{"compound": "La2O3", "space_group": "C2/m", "system": "under -2.4% of biaxial strain in the (10-10) plane", "observed": "unstrained La2O3 (P-3m1): band gap 5.9 eV", "method": "HSE06", "theoretical largest energy gap near the Fermi level [eV]": 5.115, "theoretical ε(lowest unoccupied) − ε(highest occupied) [eV]": 5.115}
{"compound": "Al3Ga2P2As3", "space_group": "No. 44", "method": "PBEsol", "E_form [eV/atom]": -0.42}
{"compound": "WTaSe4", "space_group": "No. 8", "system": "2D sheet, 1 layer", "method": "r²SCAN+rVV10", "vacuum work function [eV]": 5.46}
{"compound": "Cd4Se3S", "space_group": "No. 215", "method": "WC", "remark": "doubtful: it includes the strain energy of another functional's geometry", "mixing enthalpy with respect to F-43m CdS and F-43m CdSe [meV/atom]": 4.168}